Simulation summary

RPBE//rev-vdW-DF2 predicts that H/Rh(111) (EtCp precoverage 2.5 nm⁻²) (cell cross-section 1.57 nm^2) (remark: the same calculation in rev-vdW-DF2 missed its lab check on clean surfaces) has a formation energy (against H2(g)) of -0.22 eV.
r2SCAN+rVV10//rev-vdW-DF2 predicts that the elementary step *SiOC(CH3)(CHC(CH3)(O)) → *acac + *Si over Mo(110) (acac: acetylacetonate) (remark: the same calculation in rev-vdW-DF2 missed its lab check; the saddle has no imaginary mode on a rigid slab) has an activation barrier from the adsorbed reactant of 0.02 eV.
r2SCAN+rVV10 gives B2H6 adsorbate on a clean TiN(100) substrate (molecular adsorbate, areal density 0.86 nm⁻²) (remark: this method missed its lab check) an adsorption energy (negative if bound) of -0.53 eV.
RPBE gives a nearest-neighbor Vac_S–H_i pair in 2H-tungsten disulphide [P63/mmc] (2H polytype, at the measured lattice, charge +1, C3v symmetry, local vibrational mode: the highest of 2) a harmonic wavenumber of 1084 cm-1.
HSE06 on r2SCAN geometries predicts that the 48 In atoms in amorphous In-Ga oxide (In:Ga = 2:1) (defect-free, quenched sample 2) (remark: such values missed their lab check, which had only other elements; a learned potential made the glass) has a mean size of the quadrupole coupling C_Q of ¹¹⁵In (over all) of 218 MHz, a mean size of the quadrupole coupling C_Q of ¹¹⁵In (over the 3 bonded to 4 O) of 225 MHz, a mean size of the quadrupole coupling C_Q of ¹¹⁵In (over the 11 bonded to 5 O) of 243 MHz, a mean size of the quadrupole coupling C_Q of ¹¹⁵In (over the 30 bonded to 6 O) of 205 MHz and a mean size of the quadrupole coupling C_Q of ¹¹⁵In (over the 4 bonded to 7 O) of 243 MHz.
LAK on r2SCAN geometries gives an In atom (bonded to 5 O at 2.09 to 2.16 Å) in amorphous In-Zn mixed oxide with a molar In-to-Zn ratio of 1:3 (non-defective cell, melt-quench realization 2) (remark: such values missed their lab check, which had only other elements; a learned potential made the glass) a quadrupole coupling C_Q of ¹¹⁵In of 137 MHz.
ωB97M-V/C-PCM//B3LYP-D4 with no outer waters gives the formation of [Ga(C2H3N3)2(H2O)4]³⁺ from [Ga(C2H3N3)(H2O)5]³⁺ and C2H3N3 in water with loss of H2O (ligand, in any protonation state: 1,2,4-triazole) (remark: the same calculation in ωB97M-V/SMD missed its lab check) a log10 of the binding constant at 25 °C of 7.3.
B2GP-PLYP-D3(BJ)//ωB97X-D3(BJ) gives the appearance of H⁺ from gaseous GeHBr under electron impact (co-products: GeBr + 2 e⁻) (remark: not checked against measurements) a thermochemical threshold energy at 0 K of 16.26 eV.
rev-vdW-DF2 predicts that the dissociation of SiCl2OC(CH3)(CHC(CH3)(O))* into acac* and SiCl2* on Si-terminated RhSi(011) (MnP structure, b < a < c setting) (acac: acetylacetonate) (remark: this method missed its lab check; the saddle has no imaginary mode on a rigid slab) has an activation barrier from the adsorbed reactant of 0.99 eV.
rev-vdW-DF2 predicts that the H-transfer step from adsorbed COOH to the Ru(10-15) surface, COOH* → CO2* + H* has a O-H distance in the transition state (breaking bond) of 1.41 Å, a magnitude of the transition state's imaginary frequency (rigid slab) of 1197 cm-1, a net Bader charge on the adsorbate in the transition state of -0.72 e and a zero-point correction to the forward barrier of -0.23 eV.
HSE06-D3(BJ)//r2SCAN+rVV10 gives the etch step HCl(g) → Cl (on 1 Hf) + H (on 1 O) (HCl splitting its H-Cl bond, starting over Hf and O) on aminated monoclinic HfO2(001), with 3.8 bridging NH2 and 3.8 bridging OH per nm² (1.06 nm² cell) (remark: not checked against measurements; the surface is metastable, as it has a lower form) a reaction energy (from the separated reactants to the product) of -1.51 eV.
r2SCAN+rVV10 gives Si-alloyed polar Pca2₁ HfO2 with Si on 6.25% of cation sites ((001) film, -3% biaxial strain, Hf30Si2O64 SQS cell, homogeneous polarization switching with polar and spacer layers interchanged) (remark: this method missed its lab check; real films switch at far lower fields) an intrinsic coercive field from the path's steepest slope (forward) of 19.6 MV/cm and an intrinsic coercive field from the path's steepest slope (backward) of 19.5 MV/cm.
LDA predicts that Si-alloyed polar Pca2₁ Hf0.5Zr0.5O2 with Si on 6.25% of cation sites (single-domain (111) epitaxial film at -2% in-plane biaxial strain, single Hf15Zr15Si2O64 SQS, 1 ∥ long axis, 3 ∥ polarization defined relative to the fluorite phase) (remark: not checked against measurements) has a piezoelectric constant e33 of -2.61 C/m², a piezoelectric constant e31 of -1.05 C/m², a piezoelectric constant e32 of -2.03 C/m², a piezoelectric constant e15 of -0.15 C/m² and a piezoelectric constant e24 of 1.28 C/m².
RPA+rSE@PBEsol//r2SCAN+rVV10 predicts that AlCl3 adsorbed on Si(110), with one H on each top Si atom (coverage 0.80 per nm², intact) (remark: not checked against measurements; counts from the monomer, though the vapour can be largely dimers) has an adsorption energy (negative if bound) of -0.65 eV.
r2SCAN+rVV10 predicts that one Hf atom on suspended graphene with a V2 defect whose 4 dangling-bond atoms are exchanged alternately for N and O (remark: not checked against measurements; leaving the opening costs more) has a barrier to pass through the sheet from its deepest site of 2.88 eV.
RPBE//rev-vdW-DF2 gives the reaction C2H6* → 2 CH3* on N-terminated ε-TaN(10-11) (remark: not checked against measurements) a reaction energy (each species adsorbed separately) of -0.69 eV.